Calculations on CaCuBi in F-43m with PBEsol yield a mass per unit volume of 7.298 g/cm³, a mean nearest-neighbour (NN) spacing of 2.848 Å, a length of lattice vector a of 6.577 Å and a shortest Bi–X distance (X any atom) of 2.848 Å. Calculations on tetragonal Ti3NbNi2 in P4/mmm with PBEsol yield a mass per unit volume of 6.845 g/cm³, a mean nearest-neighbour (NN) spacing of 2.624 Å, a length of lattice vector a of 3.084 Å, a lattice constant c of 9.027 Å and an average distance from the Ni site to its 13 nearest neighbors of 2.764 Å. With r2SCAN, we obtain for tetragonal W2MoSi2 in P4/mbm a mass per unit volume of 12.09 g/cm³, a mean nearest-neighbour (NN) spacing of 2.509 Å, a length of lattice vector a of 6.551 Å, a lattice constant c of 3.327 Å and an average distance from the W site to its 6 nearest neighbors of 2.546 Å. With PBEsol, we obtain for tetragonal Nb8Cr in I4/mmm a mass per unit volume of 8.738 g/cm³, a mean nearest-neighbour (NN) spacing of 2.746 Å, a length of lattice vector a of 9.683 Å, a lattice constant c of 3.224 Å and an average distance from the Nb site to its 8 nearest neighbors of 2.805 Å.